{"compound": "m-HfO2", "system": "sulfur on the oxygen site complexed with strontium on the hafnium site, charge -1, spin 1/2, on the O site with 3 Hf at a mean 2.08 Å, about C1 symmetry, nucleus: S with 2 O at 2.33 to 2.56 Å, 3 Hf at 2.44 to 2.73 Å and 1 Sr at 2.92 Å, part of the defect and with the most spin", "method": "DD-PBE0 on HSE06 geometries", "remark": "this charge is never the stable one", "³³S nuclear quadrupole coupling constant [MHz]": -30.5, "integrated spin magnetization in the atom's Voronoi volume [electrons]": 0.572}